First-principles data

[HSE06] Ag4Cd8Tl4S15Cl [Cm]: computed HOMO-LUMO energy gap ΔEHL = 0.000 eV
[HSE12s] Mg3Cd2Zn3Se8 [Pm], Ga_Zn (site 2 of 3), 1 in 6: computed HOMO-LUMO energy gap ΔEHL = 0.000 eV
[DD-RSH-CAM] SrCu2O4 [I41/a], Pt substituting for Cu, 1 in 8: computed HOMO-LUMO energy gap ΔEHL = 1.062 eV, net spin magnetic moment per cell = 1 μB, largest on-site spin moment = 0.582 μB
[HSE06] BaTi2Nb2O6 [Cmmm], N_O (6-fold site), 1 in 18: computed HOMO-LUMO energy gap ΔEHL = 0.000 eV
[HSE06] VNbO4 [Pmma]: computed HOMO-LUMO energy gap ΔEHL = 1.290 eV, largest on-site spin moment = 1.773 μB
[r²SCAN+D3(BJ)] Ga3NPAs [P3m1], V_As× (site 1 of 2), 36-atom cell (remark: doubtful: the moment doesn't fit the electron count, so bands are partly filled on this k-mesh): computed HOMO-LUMO energy gap ΔEHL = 0.000 eV
[rVV10] HfZrSSe3 [P3m1], I substituting for S (next to 3 Zr), 1 in 6 (remark: doubtful: the moment doesn't fit the electron count, so bands are partly filled on this k-mesh): computed HOMO-LUMO energy gap ΔEHL = 0.000 eV
[HISS] La5NO2S4 [P-1], Si substituting for N, 1 in 4: computed HOMO-LUMO energy gap ΔEHL = 1.070 eV, net spin magnetic moment per cell = 1 μB, largest on-site spin moment = 0.412 μB
[MS0] In6N5As [Cm], neutral In vacancy (site 1 of 4), 36-atom cell: computed HOMO-LUMO energy gap ΔEHL = 0.000 eV
[r²SCAN0] 2H-ScCuO2, Sr_Sc, 1 in 8 (remark: doubtful: a hybrid seldom loses a moment, so this one has probably kept a false state from its start): computed HOMO-LUMO energy gap ΔEHL = 0.000 eV, net spin magnetic moment per cell = 0.000 μB, largest on-site spin moment = 0.000 μB
[HSE06] Al3B3P4As2 [P3m1], V_As× (4-fold site), 48-atom cell (remark: doubtful: the step to a band edge, which was taken from another method's bands, may not hold here): computed HOMO-LUMO energy gap ΔEHL = 0.159 eV
[GGA-PBEsol] InGa4AlSb6 [P2], Sn substituting for Sb (next to 1 Al, 2 Ga and 1 In), 1 in 24: computed HOMO-LUMO energy gap ΔEHL = 0.000 eV
[GGA-PBEsol] In4Ga3As6Sb [R3m]: computed HOMO-LUMO energy gap ΔEHL = 0.000 eV
[rev-vdW-DF2] HfZr3S4Se4 [P1], Sb_S (site 2 of 4), 1 in 8: computed HOMO-LUMO energy gap ΔEHL = 0.000 eV
[HSE06+D3(BJ)] PtSSe [Cm], I_Se (site 3 of 4), 12.5% I: computed HOMO-LUMO energy gap ΔEHL = 0.000 eV
[BEEF-vdW] Sn2Ge11Si3 [Pm], Si_Ge× (site 5 of 11), 32-atom cell (remark: doubtful: the k-points may have missed a band edge, or a crossing of bands): computed HOMO-LUMO energy gap ΔEHL = 0.087 eV
[optB86b-vdW] MgAg2SnSe4 [I-4]: computed HOMO-LUMO energy gap ΔEHL = 0.310 eV
[HSE06] pilsenite (Bi4Te3), Sb_Bi (6-fold site), 6.25% Sb: computed HOMO-LUMO energy gap ΔEHL = 0.000 eV
[HSE06] PrC3O6H3 [R3m]: computed HOMO-LUMO energy gap ΔEHL = 5.085 eV, largest on-site spin moment = 1.896 μB
[HSE06] YSc4Ir5 [P4/mmm], Hf substituting for Sc (8-fold site), 1 in 16: computed HOMO-LUMO energy gap ΔEHL = 0.000 eV
[WC] TaNbP2 [Pc]: computed HOMO-LUMO energy gap ΔEHL = 0.000 eV
[r²SCAN] Ca3SiO [Imma], Ti_Ca (11-fold site), 1 in 18: computed HOMO-LUMO energy gap ΔEHL = 0.000 eV
[HSE06] HfSiC2 [P63mc], Al_Si (site 1 of 2), 8.33% Al: computed HOMO-LUMO energy gap ΔEHL = 0.000 eV
[GAM] YFBr2, Te_Br in a sheet, 1 in 18: computed HOMO-LUMO energy gap ΔEHL = 0.919 eV